DD-PBE0 gives a substitutional nitrogen impurity (N_O) in amorphous InGaZnO4 prepared by melt quenching at 270 K/ps (O site, d(O–Zn) = 1.87, 1.98 Å and d(O–In) = 2.08, 2.22 Å in the pristine structure) (remark: a learned potential made the glass; not checked against measurements, and a related check on crystals missed; one site in one model) an energy change on filling the oxygen vacancy from ½N2 (charge 0 before and -1 after, Fermi level at the conduction band edge, negative if favourable) of -0.21 eV and an energy change on filling the oxygen vacancy from ½N2 (charge +2 before and -1 after, Fermi level at the conduction band edge, negative if favourable) of -1.77 eV.